{"formula": "CaNi2Cu", "sg": "#160", "xc": "r2SCAN", "μ_0M [T]": 0.099, "P(E_F) [%]": -15}
{"formula": "Ca8Mg2Ga", "sg": "C2/m", "xc": "r2SCAN", "μ_0M [T]": 0.013, "P(E_F) [%]": -11}
{"formula": "BaMgNiF6", "sg": "#163", "xc": "r2SCAN+U", "μ_0M [T]": 0.17}
{"formula": "Fr3NpF6", "sg": "C2/m", "xc": "r2SCAN+U", "μ_0M [T]": 0.17}
{"formula": "Mn4CrS8", "sg": "#166", "xc": "r2SCAN", "μ_0M [T]": 0.88, "P(E_F) [%]": 88}
{"formula": "Na2AlF6", "sg": "P21/c", "xc": "r2SCAN", "μ_0M [T]": 0.098, "P(E_F) [%]": -100}
{"formula": "Tutton salt Rb2Cu(SO4)2·6H2O", "xc": "r2SCAN", "μ_0M [T]": 0.034}
{"formula": "Cs3AmF8", "sg": "#139", "xc": "r2SCAN", "μ_0M [T]": 0.18}
{"formula": "Ba3U2PuO9", "sg": "#8", "xc": "r2SCAN+U", "μ_0M [T]": 0.36}
{"formula": "LiPu2Br6", "sg": "#162", "xc": "r2SCAN+rVV10", "μ_0M [T]": 0.44, "P(E_F) [%]": 100}
{"formula": "C10H22I2N10NiS2", "sg": "#2", "xc": "r2SCAN+rVV10", "μ_0M [T]": 0.045}
{"formula": "Tl2MnVF6", "sg": "#225", "xc": "r2SCAN+U", "μ_0M [T]": 0.16}
{"formula": "Rb3AcNp2Te6", "sg": "#12", "xc": "r2SCAN+rVV10", "μ_0M [T]": 0.19}
{"formula": "CsCdMn2Br8", "sg": "P-3", "xc": "r2SCAN+U+rVV10", "μ_0M [T]": 0.28, "P(E_F) [%]": 100}
{"formula": "La3ZnSi", "sg": "#2", "xc": "r2SCAN", "μ_0M [T]": 0.069, "P(E_F) [%]": 21}
{"formula": "Rb2Ag2F5", "sg": "#123", "xc": "r2SCAN", "μ_0M [T]": 0.019, "P(E_F) [%]": -15}
{"formula": "Ca2La3Mg3", "sg": "#71", "xc": "r2SCAN", "μ_0M [T]": 0.029, "P(E_F) [%]": 2}
{"formula": "Ca10Bi3Sb3", "sg": "#189", "xc": "r2SCAN+rVV10", "μ_0M [T]": 0.044, "P(E_F) [%]": -20}
{"formula": "GaCrTaO6", "sg": "#102", "xc": "r2SCAN+U", "μ_0M [T]": 0.25}
{"formula": "Sc3TaMn8", "sg": "#1", "xc": "r2SCAN", "μ_0M [T]": 0.011, "P(E_F) [%]": -5}
{"formula": "Hf4NiIr3", "sg": "#139", "xc": "r2SCAN", "μ_0M [T]": 0.028, "P(E_F) [%]": -6}
{"formula": "Na3La3PaS8", "sg": "R-3m", "xc": "r2SCAN+rVV10", "μ_0M [T]": 0.029}
{"formula": "Mg2TiFeRh4", "sg": "#123", "xc": "r2SCAN", "μ_0M [T]": 0.44, "P(E_F) [%]": 11}
{"formula": "LiMgCrF6", "sg": "#163", "xc": "r2SCAN+U", "μ_0M [T]": 0.38}